We ran r2SCAN+rVV10 on a neutral vacant N site (site 2 of 2) in MoNCl3 [P-1] (40 atoms/cell) and found that its computed widest gap near the Fermi level is 1.095 eV and its computed gap between filled and empty levels is 0.048 eV.
We ran HSE on the (100) surface of CsAlH2 [Cmcm] (11.9 Å film) and found that its distance between the film's outermost nuclei is 10.97 Å and its shortest distance between two atoms is 1.656 Å.
We ran DFT-LDA on a neutral vacant Al site (next to 2 As and 2 Sb) in In3Al2AsSb4 [Imm2] (30 atoms/cell) and found that its computed gap between filled and empty levels is 0.000 eV.
We ran r2SCAN+rVV10 on the (110) surface of Cs2LiFeCl6 [Fm-3m] (d_slab = 7.1 Å) (remark: not the ground state; doubtful: it includes the strain energy of another functional's geometry) and found that its surface energy is 0.3 J/m2.
We ran r2SCAN+D3(BJ) on a sheet of In2TeS [R3m] (1 layer) (remark: doubtful) and found that its ionization energy is 5.9 eV.
When Cu2Au6In [Immm] is calculated with SOGGA, the density of states within about 0.4 eV of the Fermi level is 0.310 states/eV per atom.
We ran DFT-LDA on Sc5RhIn4 [P4/mmm] (remark: doubtful: it includes the strain energy of another functional's geometry) and found that its energy of formation is -0.6 eV/atom.
We ran TPSS on MgRh2 [Fd-3m] and found that its density of states within about 0.4 eV of the Fermi level is 1.042 states/eV per atom.
We ran LC-ωPBE on Te replacing Cl (2-fold site) in NbCl3I [C2/m] (1 out of 18) and found that its computed gap between filled and empty levels is 5.546 eV, its net spin moment of the cell is 1 μB and its largest spin moment on one atom is 0.715 μB.
When Sc4InGaN2 [P-6m2] is calculated with GGA-PBEsol, the elastic constant C33 is 218.2 GPa, the elastic constant C44 is 70.13 GPa, the Poisson's ratio (Hill average) is 0.223, the longitudinal speed of sound in a polycrystal is 6.501 km/s, the transverse speed of sound in a polycrystal is 3.884 km/s and the elastic Debye temperature is 507.2 K.
When Al substituting for Ga in SrGaSiH [P3m1] (1 in 9) is calculated with PBE0, the computed widest gap near the Fermi level is 1.638 eV and the computed gap between filled and empty levels is 1.638 eV.
We ran r²SCAN on a neutral vacant Sb site in Cs2Li4AsSb [Pmm2] (32 atoms/cell) and found that its computed widest gap near the Fermi level is 0.513 eV and its computed gap between filled and empty levels is 0.000 eV.
When Ga replacing Mo in layered hexagonal MgMoN2 (doped with 5.56% gallium) is calculated with r²SCAN, the lattice constant a is 2.917 Å, the lattice constant c is 10.50 Å, the mean distance from the doped site to its 6 nearest neighbours is 2.148 Å and the change in volume per atom is 0.333 %.
When the (010) surface of VGaO3 [Cmcm] (d_slab = 6.0 Å) is calculated with GGA-PBEsol (remark: not the ground state), the surface energy is 0.7 J/m2.
When the (010) surface of Ba3IrO6 [C2/m] (9.0 Å film) is calculated with r²SCAN (remark: not the ground state), the largest spin moment on one atom is 1.342 μB.
We ran r²SCAN on a neutral Rb vacancy (site 2 of 3) in Rb3BiF6 [R3] (30-atom cell) and found that its net spin moment of the cell is 1 μB and its largest spin moment on one atom is 0.179 μB.
We ran r²SCAN on the (010) surface of double perovskite La2NiTiO6 (d_slab = 8.3 Å) and found that its electron affinity is 3.5 eV.
We ran rev-vdW-DF2 on the (010) surface of ZrPd2Si2 [Cmc21] (d_slab = 16.8 Å) and found that its work function is 4.5 eV.
When C replacing O (next to 2 V) in HfV2O7 [Pa-3] (1 out of 28) is calculated with HSE, the lattice constant a is 8.890 Å, the mean distance from the doped site to its 2 nearest neighbours is 1.922 Å and the change in volume per atom is 0.827 %.
When Cs2AuCuTeSe [P1] is calculated with HSE, the volume is 42 Å³/atom.
We ran GGA-PBEsol on Co substituting for Pt (site 2 of 2) in FePt3 [P4/mmm] (1 in 24) and found that its density of states within about 0.4 eV of the Fermi level is 0.926 states/eV per atom, its spin polarisation near the Fermi level is 0.43 % and its largest spin moment on one atom is 3.295 μB.
When a neutral S vacancy in GaSI [Pmn21] (36-atom cell, from the pure elements) is calculated with rVV10, the defect formation energy is 2.7 eV.
When the (100) surface of PbO2 [Pnma] (8.1 Å film) is calculated with PBEsol+D3(BJ), the computed band gap is 0.0 eV. As measured, bulk PbO2 (β, P42/mnm) has an optical gap of 1.7 eV.
We ran Stillinger-Weber (force field) on Zn3CdHg6S2Te8 [Cm] (remark: doubtful: the cell and its end members may not have kept one structure) and found that its energy of mixing from Cd2Hg3STe4 and Zn2Hg3STe4 in the R3m structure is -11.21 meV/atom.
We ran MACE-MPA-0 (machine-learned potential) on B substituting for Se (3-fold site) in LaRh6Se8 [R-3] (1 in 16) and found that its substitution energy is 1.5 eV.
When BaCaAu2As2 [P-3m1] is calculated with r²SCAN, the computed gap between filled and empty levels is 0.000 eV.
We ran r²SCAN on Cs3TlCd2Ti2O8 [P-4] and found that its median energy of the optical transitions is 7.679 eV.
We ran HSE on the neutral Fr self-interstitial in FrHO [Cmc21] (36 atoms/cell) and found that its computed widest gap near the Fermi level is 4.549 eV and its computed gap between filled and empty levels is 0.000 eV.
When Ag replacing Cu in Mg4AuCu [I422] (1 out of 4) is calculated with PET-OMat-S (machine-learned potential), the substitution energy is -0.1 eV.
We ran GGA-PBEsol on Ce2Ni5C3 [P4/mbm] and found that its density of states within about 0.4 eV of the Fermi level is 1.960 states/eV per atom, its spin polarisation near the Fermi level is 38.61 % and its largest spin moment on one atom is 0.430 μB.
We ran PET-OMat-S (machine-learned potential) on AgAl3AsPTe2 [I212121] and found that its energy of formation is -0.4 eV/atom.
We ran optB88-vdW on ZrPtPdIn [F-43m] and found that its density of states within about 0.4 eV of the Fermi level is 0.582 states/eV per atom.